CoPtPdNi5 (space group P4/mmm), -0.5% uniaxial strain along [110] by SevenNet-l3i5 (machine-learned potential) -> E_strain 0.164 meV/atom, longitudinal stress in uniaxial tension (+) or compression (−) -0.856 GPa
CdSe (cadmium(II) selenide) (space group P4₂/mnm), biaxially strained by +4.5% in the (100) plane by PBEsol (remark: doubtful: two programs disagree under PBEsol) -> E_strain 18.25 meV/atom
Mg₂AlSbN₄ (space group Pmn2₁), uniaxial [001] strain of +0.75% by PET-OMat-S+D3(BJ) (machine-learned potential) -> E_strain 0.415 meV/atom, longitudinal stress in uniaxial tension (+) or compression (−) 1.486 GPa
Zn3Sb2 (space group C2/m), -1.2% biaxial strain in the (010) plane by PET-MAD-S 1.6 (machine-learned potential) -> E_strain 2.015 meV/atom, average in-plane stress (tensile positive) -1.071 GPa
Ga₆Al₂P₅Sb₃ (space group R3m), biaxially strained by -0.8% in the (112̄0) plane by r²SCAN -> E_strain 1.453 meV/atom, average in-plane stress (tensile positive) -1.206 GPa
Cr2FeGaN (space group P4/mmm), +2.4% biaxial strain in the (001) plane, other dimensions held by PBEsol -> E_strain 21.70 meV/atom, average in-plane stress (tensile positive) 12.96 GPa
Tl5Br4I (space group C2/m), +1.5% biaxial strain in the (001) plane by r²SCAN -> E_strain 1.066 meV/atom, average in-plane stress (tensile positive) 0.312 GPa
ZrPt₂S₆ (space group C2/m), under uniaxial strain of -1.5% in the [010] direction, other dimensions fixed by r²SCAN+D3(BJ) -> E_strain 2.771 meV/atom, longitudinal stress in uniaxial tension (+) or compression (−) -2.876 GPa
SrCaMg2Cu4 (space group P4/mmm), -1% uniaxial strain along [100] by PET-OMAD-S (machine-learned potential) -> E_strain 0.208 meV/atom, longitudinal stress in uniaxial tension (+) or compression (−) -0.324 GPa
Ca₂HfTiO₆ (space group I4/m), uniaxial [100] strain of +2.4% by PBEsol -> E_strain 4.235 meV/atom, longitudinal stress in uniaxial tension (+) or compression (−) 4.978 GPa
Ga₇N₂P₅ (space group I4̄m2), uniaxial [001] strain of +2.25% by PET-OMat-S (machine-learned potential) -> E_strain 2.930 meV/atom, longitudinal stress in uniaxial tension (+) or compression (−) 2.313 GPa
TiCo₅ (space group Cm), +1.5% (010) biaxial strain, out-of-plane dimension fixed by EAM (force field) -> E_strain 5.675 meV/atom, average in-plane stress (tensile positive) 4.859 GPa
wurtzite InAs (space group P63mc), +2.25% shear strain between [0001] and [1-100] by TM -> E_strain 0.839 meV/atom, shear component of the stress tensor 0.402 GPa
AlBSb2 (space group R3m), +2.25% biaxial strain in the (10-10) plane, other dimensions held by MACE-MPA-0 (machine-learned potential) -> E_strain 10.99 meV/atom, average in-plane stress (tensile positive) 3.138 GPa
W3Mo2 (space group Fmmm), +1.5% uniaxial strain along [001] by PBEsol (remark: doubtful) -> E_strain 3.889 meV/atom
CdSc₂Zr (space group P4/mmm), +2.25% (001) biaxial strain, out-of-plane dimension fixed by PET-OMat-S (machine-learned potential) -> E_strain 9.913 meV/atom, average in-plane stress (tensile positive) 2.994 GPa
Ta₃Ge (space group I4̄), biaxially strained by +1.5% in the (001) plane by PET-OMAD-S (machine-learned potential) -> E_strain 7.594 meV/atom, average in-plane stress (tensile positive) 4.758 GPa
r-TiAl₂, biaxially strained by +1.5% in the (001) plane by PET-OMAD-S (machine-learned potential) -> E_strain 4.388 meV/atom, average in-plane stress (tensile positive) 3.013 GPa
NbAs₂ (niobium diarsenide) (space group C2/m), biaxially strained by -1% in the (100) plane by r²SCAN -> E_strain 3.248 meV/atom, average in-plane stress (tensile positive) -2.760 GPa
2H-copper aluminum dioxide, uniaxial [112̄0] strain of +0.8% by PET-OMat-S (machine-learned potential) -> E_strain 0.494 meV/atom, longitudinal stress in uniaxial tension (+) or compression (−) 1.939 GPa
Pb₈S₅SeTe₂ (space group P2/m), uniaxial [001] strain of +1.5% by PET-MAD-S 1.6 (machine-learned potential) -> E_strain 0.837 meV/atom, longitudinal stress in uniaxial tension (+) or compression (−) 0.609 GPa
Mn₂SnPb₃ (space group Fmm2), biaxially strained by -1.2% in the (001) plane by PET-OMat-S (machine-learned potential) -> E_strain 2.630 meV/atom, average in-plane stress (tensile positive) -1.600 GPa
KAlSe2 (space group I4/mcm), +1.2% biaxial strain in the (001) plane by MACE-MPA-0 (machine-learned potential) -> E_strain 1.204 meV/atom, average in-plane stress (tensile positive) 0.570 GPa
double perovskite LiLa₂RuO₆, uniaxial [100] strain of +2% by PET-OMat-S+D3(BJ) (machine-learned potential) -> E_strain 1.948 meV/atom, longitudinal stress in uniaxial tension (+) or compression (−) 2.508 GPa
Cu₃SbTe₄ (space group I4̄2m), biaxially strained by +2% in the (001) plane by PET-OMat-S (machine-learned potential) -> E_strain 2.866 meV/atom, average in-plane stress (tensile positive) 0.829 GPa
ZrTiSe₂H₂Br₂ (space group R3m), biaxially strained by -0.75% in the (0001) plane by PET-OMat-S+D3(BJ) (machine-learned potential) -> E_strain 1.238 meV/atom, average in-plane stress (tensile positive) -1.533 GPa
CrCo₇ (space group P4/mmm), biaxially strained by +3% in the (001) plane by MACE-MPA-0 (machine-learned potential) -> E_strain 14.06 meV/atom, average in-plane stress (tensile positive) 6.225 GPa
Mg₄SiGeO₈ (space group F4̄3m), biaxially strained by -1.5% in the (001) plane by PBEsol -> E_strain 4.992 meV/atom, average in-plane stress (tensile positive) -5.295 GPa
gahnite (zinc aluminate), biaxially strained by +1.2% in the (111) plane by rigid-ion Morse (force field) -> E_strain 3.607 meV/atom, average in-plane stress (tensile positive) 5.082 GPa
Pb₂Se₃ (space group R3̄c), +1% (0001) biaxial strain, out-of-plane dimension fixed by GFN1-xTB (tight binding) -> E_strain 2.688 meV/atom, average in-plane stress (tensile positive) 1.294 GPa
51R-carborundum, uniaxial [0001] strain of +2.4% by PBEsol -> E_strain 9.585 meV/atom, longitudinal stress in uniaxial tension (+) or compression (−) 12.27 GPa
Hg2Mg3S4Se (space group R3m), +4.5% shear strain between [11-20] and [0001] by PET-OMAD-S (machine-learned potential) -> E_strain 1.963 meV/atom, shear component of the stress tensor 0.591 GPa